DFT results

* Si(100)-(2×1), with one H on each dimer atom, etch step F2(g) → F (on a further Si) + F (on the site's own Si and its neighbour Si), with the surface's Si-Si parted (the first reaction of F2 near the Si-H end group's bond of (*Si)2(*SiH)SiH), 1.18 nm² cell: ωB97M-V//r²SCAN+rVV10 (remark: not checked against measurements) reaction energy from the separated reactants to the product -6.06 eV
* hydroxylated monoclinic-phase ZrO2 (-111), bridging OH site density 4.5 per nm², reaction O-H* + HfCl4 → O-HfCl3* + HCl (first ligand exchange), 1.33 nm² cell: rev-vdW-DF2//r²SCAN+rVV10 (remark: r2SCAN+rVV10 missed its lab check on barriers; a more strongly bound state lies off this path) activation barrier from the adsorbed state 0.85 eV
* perovskite polymorph of CaHfO3, (111) film at 0% biaxial strain, space group P21/c: DFT (LDA) (remark: not checked against measurements) energy of the strained cell relative to the stress-free cell 12.5 meV per formula unit, average biaxial stress (+ tensile, − compressive) 1.8 GPa
* monoclinic P21/c Hf0.5Zr0.5O2 with 6.25% cation-site La doping and 1.56% of O sites vacant for charge compensation, clamped to the polar phase's (001) plane at -3% biaxial strain, in its own lowest orientation, one quasi-random Hf15Zr15La2O63 cell: r²SCAN+rVV10 (remark: not checked against measurements) ⟨ε^S⟩, static relative permittivity 18.2, static ε^S_33 in the film frame, long axis along the normal and twofold axis in the plane 16.5, average ion-clamped dielectric constant ε_∞ 4.78, ε_min^S (static, smallest principal value) 16.0, intermediate principal static dielectric constant at constant strain 18.9, greatest principal value of the static relative permittivity tensor at zero strain change 19.7